First-principles data

Formula; Symmetry; System; Method; Remark; Result
tetragonal Ba7Bi3O2; #139; -; r2SCAN+SOC; -; electronic density of states near the Fermi level (within about 0.4 eV) 0.467 states/eV per atom
SrScAgTe3; P21/m; (001) surface, 9.5 Å film; DFT-PBEsol; -; ionisation energy 5.05 eV
Ca2RuRhO6; C2/m; (110) surface, 8.9 Å film; DFT-r2SCAN; -; "electronic density of states near the Fermi level (within about 0.2 eV) 0.283 states/eV per atom; spin polarization near the Fermi level 27.85 %; max. atomic spin moment ms 1.301 μB"
tetragonal VRh6Ga; #123; Ir(Rh) defect (next to 8 Rh and 4 V), 1 in every 24 substituted; DFT-r2SCAN; -; "a 3.794 angstrom; unit-cell parameter c 7.574 angstrom; average distance from the impurity site to the 12 nearest atoms 2.659 angstrom; change in average atomic volume 0.127 %"
tetragonal Cs4Cl3Br(100); #139; d_slab = 7.0 Å; DFT-PBEsol; -; electron affinity 1.14 eV
chalcopyrite copper gallium telluride; #122; Pt(Ga) defect, 1 in every 8 substituted; DFT-r2SCAN; -; "a 6.040 angstrom; unit-cell parameter c 11.90 angstrom; average distance from the impurity site to the 4 nearest atoms 2.595 angstrom; change in average atomic volume -0.747 %"
monoclinic VSn2PtS8; #8; atomically thin sheet, 2L; rVV10; -; cleavage energy 0.37 J m⁻²
cubic Te (tellurium); #221; (110) face, d_slab = 8.9 Å; DFT-r2SCAN; -; "mean nearest-neighbour (NN) spacing 3.135 angstrom; slab thickness d between the centres of the outermost atoms 6.567 angstrom; minimum distance between any two atoms 3.115 angstrom"
hexagonal SnGe(0001); #194; hydrogen-terminated film, 14.1 Å thick; MACE-MPA-0 (machine-learned potential); -; γ (relative to bulk and molecular H2) 0.320 J m⁻²
trigonal Ti3Cu4Al2; #164; -; DFT-PBEsol; -; "electronic density of states near the Fermi level (within about 0.4 eV) 0.613 states/eV per atom; spin polarization near the Fermi level 13.09 %; max. atomic spin moment ms 0.504 μB"
tetragonal HfVTa4Si4; #83; -; MACE-MPA-0 (machine-learned potential); -; "polycrystalline shear wave velocity 3.236 km/s; Debye characteristic temperature from elastic data 429.7 K"
monoclinic Ta3W2Mo(100); #10; d_slab = 11.2 Å; DFT-r2SCAN; -; "mean nearest-neighbour (NN) spacing 2.652 angstrom; slab thickness d between the centres of the outermost atoms 9.985 angstrom; minimum distance between any two atoms 2.481 angstrom"
trigonal Ga2TeS; #164; atomically thin sheet, 1 ML; r2SCAN+D3(BJ); doubtful; electron affinity 3.66 eV
Ta2TiC3; P-3m1; Cl substituting for C (site 4 of 4), 1 in 24; DFT-PBEsol; -; electronic density of states near the Fermi level (within about 0.4 eV) 0.261 states/eV per atom
cubic Ag4BiSb; #216; Si(Bi) defect, 1 in every 4 substituted; DFT (LDA); doubtful: it includes the strain energy of another functional's geometry; substitution energy E_sub 1.68 eV
tetragonal PtAu(101); #129; d_slab = 10.6 Å; BEEF-vdW; -; vacuum work function 5.50 eV
monoclinic HfZrSn2O8; #6; v(O)[0] defect (next to 2 Sn and 1 Zr), supercell size: 24 atoms; DFT-r2SCAN; -; "mean radial shift ⟨Δr⟩ of the defect's first neighbours (negative if inward) -0.047 angstrom; largest atomic shift in the host crystal 0.280 angstrom"
hexagonal NbTe2 (niobium ditelluride); #194; atomically thin sheet, 2L; DFT-r2SCAN; -; electronic density of states near the Fermi level (within about 0.2 eV) 0.798 states/eV per atom
rhombohedral MgTe (magnesium telluride); #166; F(i)[0] defect, supercell size: 28 atoms; rVV10; doubtful: the moment doesn't fit the electron count, so bands are partly filled on this k-mesh; "total spin magnetic moment of the cell 0.740 μB; max. atomic spin moment ms 0.062 μB"
hexagonal YNi2Al3; #191; Si(Al) defect (site 1 of 2), 1 in every 18 substituted; r2SCAN+rVV10; -; substitution energy E_sub -0.04 eV
monoclinic Sc2Te3 (scandium(III) telluride); #12; Sc(i)[0] defect, 30-atom supercell, Te-rich conditions; PET-MAD-S 1.6 (machine-learned potential); -; E_form 2.23 eV
tetragonal VAgAl2(110); #123; d_slab = 7.8 Å; DFT-r2SCAN; -; electronic density of states near the Fermi level (within about 0.2 eV) 0.479 states/eV per atom
monoclinic Ge3Si13; #5; v(Ge)[0] defect (site 2 of 2), 48-atom supercell, Ge-rich conditions; r2SCAN+rVV10; -; E_form 3.86 eV
In2Ga3P4As; Imm2; (100) surface, 6.0 Å film; DFT-HSE06; -; electron affinity 4.64 eV